Relaxed structures from a DFT study of an O vacancy near the interface of SiO2 on Si(001)

They can include metastable forms and reference structures, such as a clean host or a free molecule. Learned potentials proposed many of the starting structures, and made any amorphous part.

A reaction's end (H9NO85Si166), relaxed in r2SCAN:
261
Lattice="12.1738 0 0 0 12.1738 0 -0.3008 0.1299 29.8115" pbc="T T T"
O 5.989 6.038 0.119
Si 9.352 11.243 0.103
O 3.815 1.373 0.21
Si 2.466 8.942 0.397
Si 2.261 0.919 0.532
O 10.417 10.082 0.456
Si 11.725 7.671 0.613
Si 7.113 10.544 0.631
Si 5.287 1.907 0.714
Si 11.912 3.889 0.727
Si 4.502 5.527 0.657
Si 7.472 6.583 0.697
Si 9.566 3.266 0.893
O 9.879 0.29 1.008
Si 2.324 10.971 1.671
Si 3.524 7.324 1.814
Si 6.117 0.058 1.925
Si 1.119 2.418 1.95
Si 7.211 8.566 1.933
Si 10.908 9.423 1.903
Si 12.105 5.857 1.962
Si 4.824 3.713 2.091
Si 8.423 4.934 2.051
Si 9.665 1.376 2.218
Si 4.176 11.537 3.14
Si 1.769 6.619 3.245
Si 5.331 7.984 3.236
Si 0.518 10.396 3.151
Si 2.919 3.116 3.322
Si 9.051 9.071 3.322
Si 7.811 0.663 3.432
Si 11.588 1.757 3.445
Si 6.652 4.253 3.421
Si 10.264 5.531 3.383
Si 1.13 8.525 4.53
Si 3.551 1.192 4.559
Si 6 6.154 4.637
Si 4.756 9.778 4.621
Si 10.89 3.653 4.689
Si 2.368 4.898 4.717
Si 8.451 10.934 4.662
Si -0.041 12.082 4.715
Si 7.215 2.45 4.791
Si 9.664 7.32 4.751
Si 1.788 0.575 6.012
Si 5.339 1.802 6.014
Si 0.532 4.276 6.044
Si 4.21 5.501 6.032
Si 7.813 6.704 6.047
Si 11.534 7.94 6.012
Si 2.936 9.125 5.963
Si 6.603 10.336 5.999
Si 10.271 11.524 6.039
Si 9.08 3.04 6.071
Si 9.682 1.195 7.389
Si 1.157 2.421 7.361
Si 4.787 3.646 7.37
Si 8.444 4.87 7.4
Si -0.062 6.104 7.386
Si 3.575 7.323 7.371
Si 7.214 8.524 7.395
Si 10.89 9.723 7.41
Si 2.366 10.931 7.374
Si 5.995 12.161 7.365
Si 7.833 0.599 8.718
Si 11.51 1.816 8.732
Si 2.973 3.043 8.731
Si 6.616 4.232 8.741
Si 10.283 5.482 8.74
Si 1.766 6.687 8.743
Si 4.186 11.539 8.734
Si 5.401 7.903 8.755
Si 9.052 9.102 8.756
Si 0.542 10.354 8.75
Si 3.581 1.21 10.081
Si 7.244 2.416 10.098
Si 10.912 3.647 10.093
Si 2.386 4.857 10.106
Si 6.005 6.051 10.111
Si 9.651 7.265 10.122
Si 1.137 8.509 10.086
Si 4.805 9.735 10.1
Si 8.443 10.954 10.079
Si -0.061 12.187 10.108
Si 5.41 1.803 11.443
Si 9.077 3.045 11.445
Si 11.493 7.877 11.449
Si 2.974 9.102 11.421
Si 10.264 11.575 11.431
Si 1.765 0.624 11.465
Si 0.58 4.224 11.463
Si 4.198 5.445 11.502
Si 7.829 6.632 11.49
Si 6.626 10.361 11.453
Si 10.845 9.723 12.75
Si 2.363 10.927 12.746
Si 9.684 1.233 12.802
Si -0.024 6.046 12.797
Si 3.576 7.31 12.815
Si 7.213 8.508 12.768
Si 6.02 12.185 12.833
Si 1.188 2.426 12.888
Si 4.82 3.591 12.851
Si 8.464 4.809 12.885
Si 0.526 10.292 14.049
Si 9.009 9.149 14.109
Si 4.161 11.511 14.129
Si 7.852 0.704 14.179
Si 11.491 1.816 14.195
Si 10.367 5.415 14.164
Si 1.788 6.642 14.186
Si 5.408 7.938 14.152
Si 3.053 2.96 14.283
Si 6.613 4.171 14.264
Si 9.752 7.329 15.388
Si 8.395 11.011 15.449
Si -0.081 12.084 15.417
Si 6.043 6.121 15.464
Si 1.112 8.497 15.463
Si 4.816 9.743 15.546
Si 3.596 1.052 15.632
Si 10.96 3.617 15.611
Si 2.514 4.857 15.565
Si 7.178 2.361 15.773
H -0.098 5.797 16.483
Si 7.998 6.558 16.654
Si 10.324 11.321 16.729
Si 11.331 8.353 16.775
Si 2.86 9.299 16.774
Si 6.468 10.894 16.801
Si 1.786 12.212 16.817
Si 8.949 3.523 16.887
Si 0.643 4.476 16.894
Si 5.54 1.021 17.009
Si 4.364 5.52 16.958
O 8.387 5.05 17.163
O 10.784 9.824 17.224
O 2.335 10.747 17.319
H 4.834 4.296 17.678
H 1.679 6.471 17.86
O 7.883 7.592 17.918
H 10.097 12.172 17.928
O 0.873 3.249 18.06
O 3.077 8.318 18.097
O 1.28 0.674 18.232
O 6.926 10.13 18.203
N 1.201 5.68 18.292
O 11.575 7.715 18.262
O 9.316 3.109 18.441
Si 4.2 7.242 18.614
Si 7.065 8.639 18.828
Si 1.503 2.086 18.973
H 1.833 5.304 18.997
O 10.693 5.356 18.973
Si 11.925 6.376 19.038
O 5.558 8.059 18.959
Si 4.54 1.377 19.183
O 3.128 2.236 19.176
Si 9.751 4.175 19.586
O 4.24 12.052 19.798
O 3.733 6.62 20.061
O 5.553 2.152 20.195
O 7.86 8.752 20.236
O 8.485 4.833 20.333
O 0.735 2.01 20.411
O 0.375 6.67 20.459
O 10.674 3.411 20.632
H 2.027 11.104 20.625
O 6.087 5.744 20.796
O 7.95 1.373 21.014
O 10.581 0.85 21.146
O 8.769 11.083 21.113
Si 3.384 11.452 21.056
Si 11.515 2.183 21.216
Si 4.694 6.359 21.358
Si 6.548 2.035 21.468
Si 7.341 4.977 21.459
Si 8.063 9.694 21.541
Si 9.094 0.401 21.624
O 4.032 10.107 21.701
H 1.962 8.814 21.873
O 6.861 3.528 22.005
Si 0.468 7.108 21.988
O 5.03 7.736 22.128
O 3.325 0.414 22.204
O 11.24 7.856 22.222
O 6.592 9.933 22.159
O 4 5.261 22.319
O 1.777 7.989 22.326
Si 5.157 9.292 22.532
O 5.846 1.152 22.646
O 7.829 5.855 22.733
O 8.994 9.048 22.687
O 11.777 2.614 22.759
O 0.596 5.732 22.811
O 8.989 0.503 23.239
Si 4.318 1.188 23.213
O 3.859 2.729 23.188
O 10.005 4.599 23.268
Si 10.247 8.327 23.387
Si 3.844 4.277 23.593
Si 10.985 3.472 23.891
Si 8.944 5.651 23.89
O 4.987 9.447 24.144
O 9.683 7.052 24.217
O 2.426 4.562 24.295
Si 1.002 5.286 24.303
O 11.149 9.246 24.372
O 11.244 0.219 24.498
Si 9.782 0.901 24.582
O 4.208 0.475 24.672
O 10.021 2.491 24.735
O 5.006 4.537 24.697
O -0.098 4.215 24.831
O 1.647 12.011 24.983
O 4.802 7.077 25.096
O 1.028 6.622 25.186
O 8.307 5.084 25.252
Si 5.422 8.534 25.416
O 7.046 8.524 25.607
Si 0.178 12.193 25.647
Si 3.051 0.129 25.757
O 8.969 0.403 25.863
Si 4.91 5.661 25.861
Si 11.125 9.444 25.987
O 9.541 9.469 26.283
O 11.895 10.818 26.41
O 2.228 8.542 26.511
O 0.282 1.378 26.565
Si 1.075 7.407 26.59
O 2.882 1.431 26.715
Si 7.702 5.087 26.744
Si 7.998 9.274 26.696
O 3.282 11.032 26.726
O 3.62 5.341 26.761
O 6.238 5.773 26.764
O 11.837 8.197 26.754
O 4.791 9.003 26.836
O 7.365 10.755 26.879
O 7.409 3.574 27.206
Si 3.303 9.502 27.245
Si 8.218 12.095 27.19
Si 1.537 1.971 27.453
O 1.734 3.593 27.604
O 8.711 5.893 27.729
O 1.376 6.266 27.722
O 7.23 1.054 27.756
Si 2.464 5.042 27.844
O 8.052 8.446 28.081
Si 7.263 2.526 28.416
O 9.29 11.745 28.35
Si 8.712 7.137 28.802
O 3.023 9.389 28.837
O 1.267 1.24 28.875
H -0.167 4.242 29.126
H 6.012 10.459 29.209
O 5.882 2.621 29.268
O 8.558 2.788 29.341
O 3.192 5.11 29.287
O 10.251 7.429 29.3
O 0.667 8.455 29.801

A reaction's end (H9NO85Si166), relaxed in r2SCAN:
261
Lattice="12.1738 0 0 0 12.1738 0 -0.3008 0.1299 29.8115" pbc="T T T"
O 0.965 8.333 0.007
O 5.969 6.084 0.093
Si 9.365 11.252 0.133
O 3.812 1.401 0.209
Si 2.457 8.964 0.406
Si 2.264 0.928 0.543
O 10.422 10.091 0.497
Si 4.479 5.564 0.629
Si 11.73 7.682 0.646
Si 7.118 10.578 0.64
Si 5.291 1.936 0.695
Si 11.91 3.922 0.735
Si 7.459 6.63 0.662
Si 9.563 3.294 0.9
O 9.886 0.312 1.025
Si 2.324 10.993 1.691
Si 3.52 7.353 1.822
Si 6.115 0.096 1.928
Si 1.118 2.446 1.947
Si 7.206 8.598 1.936
Si 10.912 9.436 1.943
Si 8.415 4.982 2.033
Si 12.105 5.876 1.996
Si 4.822 3.752 2.066
Si 9.665 1.407 2.228
Si 5.326 8.024 3.244
Si 0.515 10.433 3.177
Si 4.175 11.577 3.154
Si 2.92 3.157 3.315
Si 1.768 6.659 3.266
Si 9.038 9.106 3.343
Si 7.804 0.707 3.44
Si 6.643 4.304 3.41
Si 10.245 5.572 3.394
Si 11.585 1.802 3.455
Si 3.545 1.24 4.567
Si 5.993 6.197 4.648
Si 1.126 8.567 4.554
Si 4.752 9.82 4.635
Si 10.876 3.697 4.702
Si 2.367 4.934 4.727
Si 8.439 10.98 4.679
Si 12.123 12.131 4.733
Si 7.203 2.503 4.793
Si 9.651 7.359 4.773
Si 1.778 0.633 6.025
Si 5.329 1.857 6.027
Si 4.202 5.549 6.046
Si 11.521 7.994 6.031
Si 2.93 9.178 5.983
Si 6.591 10.39 6.021
Si 9.062 3.094 6.087
Si 0.521 4.329 6.054
Si 7.798 6.755 6.072
Si 10.255 11.582 6.059
Si 5.979 0.045 7.388
Si 9.66 1.255 7.415
Si 1.142 2.479 7.378
Si 4.775 3.699 7.391
Si 8.428 4.923 7.426
Si -0.075 6.158 7.402
Si 3.564 7.373 7.387
Si 7.202 8.583 7.42
Si 10.877 9.783 7.429
Si 2.357 10.992 7.389
Si 7.807 0.668 8.753
Si 11.491 1.886 8.754
Si 2.955 3.106 8.751
Si 6.598 4.292 8.771
Si 10.268 5.548 8.763
Si 1.751 6.748 8.76
Si 5.382 7.963 8.777
Si 9.038 9.176 8.783
Si 0.53 10.426 8.768
Si 4.166 11.605 8.761
Si -0.071 0.088 10.131
Si 3.561 1.281 10.112
Si 7.212 2.484 10.145
Si 10.894 3.718 10.123
Si 2.362 4.919 10.129
Si 5.98 6.115 10.138
Si 9.632 7.336 10.144
Si 1.124 8.578 10.098
Si 4.779 9.795 10.124
Si 8.431 11.03 10.116
Si 1.744 0.712 11.503
Si 5.369 1.883 11.499
Si 9.058 3.12 11.478
Si 0.56 4.297 11.502
Si 4.164 5.517 11.529
Si 7.804 6.708 11.512
Si 11.478 7.962 11.46
Si 2.943 9.175 11.454
Si 6.6 10.429 11.471
Si 10.261 11.665 11.467
Si -0.047 6.139 12.815
Si 3.537 7.375 12.848
Si 7.174 8.579 12.792
Si 10.84 9.805 12.771
Si 2.342 11.013 12.773
Si 6 0.072 12.859
Si 9.699 1.331 12.851
Si 4.752 3.68 12.911
Si 8.425 4.884 12.911
Si 1.173 2.514 12.951
Si 8.991 9.222 14.104
Si 0.5 10.414 14.086
Si 7.859 0.75 14.177
Si 10.331 5.53 14.171
Si 1.734 6.753 14.236
Si 5.362 8.009 14.179
Si 4.134 11.601 14.16
Si 11.491 1.933 14.292
Si 6.567 4.245 14.286
Si 2.99 3.087 14.398
Si 9.693 7.412 15.403
Si 5.973 6.187 15.496
Si 1.091 8.628 15.498
Si 8.419 11.064 15.458
Si -0.084 12.179 15.508
Si 4.766 9.814 15.57
Si 3.59 1.137 15.679
Si 7.175 2.409 15.733
Si 10.923 3.796 15.675
Si 2.38 5.014 15.713
Si 7.936 6.609 16.669
Si 11.313 8.395 16.781
Si 6.476 10.925 16.76
Si 10.323 11.346 16.8
Si 1.785 0.181 16.917
Si 8.884 3.58 16.888
Si 2.822 9.414 16.858
Si 5.605 1.034 16.963
Si 4.284 5.619 17.013
Si 0.556 4.499 17.128
O 8.276 5.085 17.159
O 10.774 9.841 17.31
O 2.327 10.871 17.397
H 4.729 4.386 17.736
O 7.836 7.635 17.934
H 10.053 12.178 18
O 1.034 3.34 18.166
O 11.599 7.564 18.152
O 3.041 8.44 18.183
O 6.909 10.177 18.175
O 1.276 0.887 18.26
O 9.189 3.076 18.42
Si 4.143 7.33 18.649
Si 11.82 6.055 18.675
Si 7.021 8.699 18.825
O 10.369 5.414 19.017
O 5.518 8.123 18.98
O 3.31 1.995 19.101
Si 4.736 1.251 19.161
Si 1.665 2.227 19.193
Si 9.671 4.08 19.605
O 4.533 11.936 19.827
H 2.858 4.371 19.966
O 0.476 6.177 20.077
O 3.732 6.695 20.126
O 5.663 2.131 20.177
O 7.795 8.815 20.233
N 2.203 3.729 20.401
O 0.725 1.738 20.474
O 10.772 3.302 20.463
O 8.42 4.584 20.473
H 2.243 11 20.47
H 1.436 4.296 20.753
O 6.103 5.75 20.782
H 2.392 7.954 20.975
Si 3.544 11.377 21.008
O 8.023 1.512 21.127
O 10.549 0.777 21.23
Si 11.518 2.075 21.192
H 2.676 3.322 21.203
O 8.612 11.15 21.171
Si 4.734 6.365 21.386
Si 6.556 2.048 21.517
Si 7.277 4.925 21.531
Si 0.535 6.893 21.536
O 1.657 8.047 21.59
Si 8.1 9.674 21.565
Si 9.055 0.418 21.717
O 4.222 10.1 21.738
O 11.31 7.562 21.97
O 3.367 0.378 22.124
O 6.682 3.541 22.131
O 5.042 7.692 22.228
O 4.045 5.226 22.307
O 6.738 9.753 22.418
O 9.24 9.016 22.477
O 5.868 1.088 22.64
O 0.85 5.663 22.559
Si 5.229 9.243 22.644
O 11.782 2.627 22.702
O 7.775 5.84 22.773
O 3.879 2.691 23.121
Si 4.331 1.135 23.171
O 9.961 4.548 23.168
Si 10.427 8.19 23.163
O 8.957 0.511 23.334
Si 3.909 4.232 23.581
Si 11.005 3.499 23.819
Si 8.968 5.634 23.849
Si 1.096 5.317 24.117
O 9.773 7.012 24.071
O 11.333 9.098 24.162
O 4.945 9.403 24.237
O 2.478 4.514 24.263
O 11.276 0.228 24.45
O 4.222 0.451 24.639
Si 9.834 0.938 24.613
O 10.108 2.526 24.741
O -0.078 4.342 24.669
O 5.07 4.484 24.679
O 1.685 11.986 24.927
O 1.156 6.682 24.961
O 4.802 7.019 25.157
O 8.415 5.104 25.264
Si 5.425 8.477 25.483
O 7.053 8.474 25.607
Si 0.211 12.137 25.581
Si 3.075 12.26 25.726
Si 11.188 9.342 25.77
O 9.089 0.483 25.948
Si 4.962 5.583 25.871
O 9.591 9.403 26.012
O -0.24 10.714 26.25
Si 1.123 7.356 26.431
O 2.261 8.504 26.489
O 0.31 1.284 26.558
O 11.861 8.102 26.589
Si 8.092 9.255 26.587
O 2.903 1.369 26.71
Si 7.775 5.053 26.742
O 3.315 10.981 26.68
O 3.696 5.185 26.769
O 6.301 5.715 26.752
O 7.482 10.745 26.79
O 4.813 8.944 26.912
O 7.486 3.526 27.173
Si 3.314 9.469 27.248
Si 8.283 12.089 27.202
Si 1.554 1.898 27.449
O 1.386 6.171 27.524
O 1.748 3.519 27.613
O 7.26 1.014 27.783
Si 2.475 4.978 27.798
O 8.746 5.861 27.762
O 8.214 8.47 27.993
Si 7.286 2.506 28.407
O 9.325 11.712 28.377
Si 8.748 7.15 28.784
O 2.991 9.407 28.833
O 1.274 1.185 28.878
H -0.163 4.301 29.138
O 5.887 2.624 29.233
H 6.042 10.492 29.199
O 3.141 5.17 29.266
O 10.271 7.418 29.333
O 8.556 2.793 29.357

A reaction's end (H9NO85Si166), relaxed in r2SCAN:
261
Lattice="12.1738 0 0 0 12.1738 0 -0.3008 0.1299 29.8115" pbc="T T T"
O 5.981 6.059 0.119
Si 9.345 11.275 0.108
O 3.818 1.397 0.199
Si 2.46 8.953 0.38
O 10.404 10.104 0.445
Si 2.264 0.941 0.523
Si 4.487 5.559 0.647
Si 11.714 7.702 0.611
Si 7.105 10.566 0.625
Si 5.293 1.937 0.689
Si 11.902 3.908 0.72
Si 7.462 6.588 0.717
Si 9.559 3.278 0.895
O 9.879 0.295 1.045
Si 2.321 10.988 1.653
Si 3.511 7.347 1.814
Si 6.112 0.086 1.914
Si 1.109 2.434 1.942
Si 7.199 8.586 1.931
Si 10.897 9.453 1.897
Si 12.086 5.879 1.953
Si 4.81 3.735 2.072
Si 8.407 4.937 2.06
Si 9.657 1.399 2.234
Si 0.51 10.42 3.139
Si 4.168 11.559 3.128
Si 1.752 6.638 3.238
Si 5.318 8.006 3.235
Si 2.909 3.133 3.311
Si 9.038 9.093 3.317
Si 7.795 0.686 3.435
Si 11.582 1.781 3.449
Si 6.629 4.266 3.421
Si 10.25 5.548 3.381
Si 1.112 8.545 4.521
Si 3.535 1.208 4.551
Si 5.982 6.17 4.635
Si 4.74 9.799 4.616
Si 10.875 3.673 4.69
Si 2.351 4.914 4.707
Si 9.646 7.338 4.745
Si 8.433 10.953 4.66
Si 12.119 12.099 4.711
Si 7.19 2.466 4.795
Si 1.772 0.59 6.007
Si 5.316 1.813 6.016
Si 0.517 4.293 6.041
Si 4.189 5.514 6.026
Si 7.795 6.72 6.044
Si 11.516 7.959 6.004
Si 2.918 9.141 5.955
Si 6.585 10.352 5.998
Si 10.254 11.542 6.035
Si 9.06 3.058 6.068
Si 9.659 1.211 7.386
Si 1.136 2.434 7.355
Si 4.761 3.658 7.368
Si 8.421 4.885 7.399
Si 12.091 6.121 7.378
Si 3.551 7.336 7.363
Si 7.193 8.539 7.394
Si 10.869 9.739 7.404
Si 2.345 10.944 7.368
Si 5.972 12.172 7.367
Si 7.809 0.613 8.718
Si 11.488 1.829 8.728
Si 2.947 3.051 8.729
Si 6.591 4.243 8.739
Si 10.263 5.497 8.734
Si 1.741 6.7 8.736
Si 5.376 7.911 8.749
Si 0.52 10.368 8.746
Si 4.159 11.546 8.733
Si 9.033 9.117 8.753
Si 3.547 1.216 10.08
Si 7.212 2.427 10.101
Si 10.889 3.661 10.087
Si 2.354 4.867 10.098
Si 5.975 6.06 10.11
Si 9.628 7.277 10.118
Si 1.108 8.519 10.081
Si 4.772 9.737 10.096
Si 8.423 10.967 10.078
Si -0.085 12.199 10.105
Si 5.37 1.813 11.441
Si 9.055 3.054 11.438
Si 11.469 7.883 11.449
Si 2.937 9.108 11.421
Si 6.599 10.363 11.436
Si 10.246 11.584 11.434
Si 1.734 0.634 11.475
Si 0.555 4.231 11.464
Si 4.158 5.456 11.496
Si 7.805 6.64 11.482
Si 9.671 1.249 12.799
Si 4.76 3.602 12.847
Si -0.049 6.05 12.8
Si 3.528 7.313 12.816
Si 7.182 8.514 12.757
Si 10.82 9.727 12.751
Si 2.321 10.928 12.751
Si 5.984 12.181 12.811
Si 1.156 2.438 12.901
Si 8.438 4.814 12.876
Si 7.824 0.696 14.135
Si 5.367 7.948 14.13
Si 8.98 9.145 14.1
Si 0.49 10.288 14.071
Si 4.127 11.516 14.116
Si 11.465 1.833 14.22
Si 6.568 4.176 14.227
Si 10.344 5.409 14.164
Si 1.748 6.647 14.21
Si 3.005 2.986 14.315
Si 5.996 6.124 15.426
Si 9.717 7.318 15.376
Si 8.372 11.018 15.421
Si -0.108 12.087 15.434
Si 1.06 8.49 15.501
Si 4.773 9.743 15.531
Si 3.569 1.054 15.622
Si 10.938 3.638 15.648
Si 2.46 4.882 15.63
Si 7.127 2.348 15.699
H -0.094 5.842 16.591
Si 7.949 6.528 16.61
Si 10.287 11.317 16.733
Si 8.864 3.485 16.836
Si 11.264 8.334 16.807
Si 2.83 9.285 16.784
Si 6.435 10.907 16.752
Si 1.776 12.204 16.816
Si 5.523 1.032 16.979
Si 0.601 4.514 16.985
Si 4.352 5.51 16.954
O 8.265 5 17.108
O 10.731 9.816 17.234
O 2.318 10.738 17.326
H 4.842 4.29 17.665
O 7.848 7.574 17.866
H 10.046 12.165 17.931
O 0.889 3.264 18.091
O 3.065 8.29 18.1
O 6.904 10.135 18.141
O 1.3 0.687 18.228
H 1.559 6.516 18.249
O 11.418 7.676 18.302
O 9.123 2.995 18.394
N 1.027 5.71 18.58
Si 4.217 7.232 18.586
O 10.499 5.206 18.687
Si 7.055 8.649 18.763
O 5.554 8.068 18.94
Si 1.54 2.088 18.977
Si 11.602 6.302 19.08
Si 4.573 1.401 19.168
O 3.161 2.261 19.164
H 1.578 5.242 19.292
Si 9.665 4.056 19.493
O 4.278 12.077 19.765
O 3.779 6.611 20.066
O 7.872 8.785 20.143
O 5.591 2.168 20.185
O 0.786 1.987 20.418
O 8.495 4.745 20.353
O 10.717 3.353 20.458
H 2.195 10.92 20.649
O 11.576 6.449 20.665
H 2.4 7.395 20.706
O 6.146 5.755 20.774
O 7.995 1.424 21.029
Si 3.51 11.409 21.049
O 10.603 0.832 21.123
O 1.654 7.83 21.145
O 8.737 11.112 21.111
Si 11.534 2.167 21.156
Si 4.766 6.348 21.364
Si 6.569 2.042 21.47
Si 7.367 4.96 21.475
Si 8.21 9.63 21.476
Si 9.114 0.414 21.625
O 4.394 10.201 21.664
Si 0.442 6.996 21.781
O 6.838 3.535 22.042
O 5.034 7.724 22.146
O 3.363 0.381 22.191
O 4.069 5.239 22.306
O 9.381 8.921 22.308
O 6.867 9.679 22.36
O 5.881 1.117 22.625
O 0.897 5.689 22.622
Si 5.324 9.261 22.573
O 11.766 2.655 22.683
O 7.849 5.872 22.727
O 11.808 8.011 22.691
O 9.038 0.524 23.241
Si 4.353 1.158 23.2
O 3.923 2.71 23.173
O 10.039 4.65 23.215
Si 10.428 8.387 23.392
Si 3.926 4.254 23.586
Si 11.018 3.52 23.83
Si 8.998 5.712 23.86
O 9.751 7.114 24.142
Si 1.119 5.311 24.177
O 5.052 9.446 24.167
O 2.518 4.545 24.305
O 10.907 9.501 24.45
O 11.298 0.271 24.502
Si 9.834 0.944 24.577
O 4.236 0.471 24.67
O 10.073 2.542 24.704
O -0.033 4.294 24.703
O 5.091 4.536 24.681
O 1.126 6.672 25.031
O 1.678 12.002 25.021
O 4.863 7.082 25.093
O 8.397 5.157 25.246
Si 5.485 8.535 25.441
O 7.111 8.54 25.645
Si 0.208 12.228 25.667
Si 3.091 0.134 25.771
Si 4.976 5.659 25.847
O 9.024 0.444 25.864
Si 11.108 9.519 26.054
O 2.299 8.566 26.432
Si 1.142 7.433 26.455
O 11.895 10.886 26.473
O 0.321 1.433 26.551
O -0.264 8.224 26.624
O 9.587 9.442 26.56
O 2.922 1.44 26.725
Si 7.769 5.129 26.732
O 3.694 5.323 26.75
O 3.352 11.043 26.74
O 6.298 5.793 26.75
Si 8.003 9.294 26.785
O 4.842 8.996 26.858
O 7.396 10.794 26.88
O 7.481 3.614 27.193
Si 3.347 9.505 27.232
Si 8.241 12.143 27.18
Si 1.576 1.999 27.447
O 1.772 3.617 27.59
O 1.414 6.283 27.586
O 7.23 1.1 27.705
O 8.748 5.949 27.731
Si 2.497 5.071 27.797
O 7.936 8.46 28.169
Si 7.274 2.56 28.393
O 9.289 11.823 28.369
Si 8.695 7.167 28.832
O 3.014 9.371 28.812
O 1.278 1.268 28.865
H -0.174 4.259 29.118
O 5.884 2.653 29.236
H 6.001 10.491 29.203
O 8.553 2.785 29.349
O 3.173 5.182 29.263
O 10.238 7.487 29.295
O 0.659 8.469 29.792
